First-principles data

Al2Fe7 (space group P-3m1), under 5 GPa pressure by PBEsol → calculated band gap 0.0 eV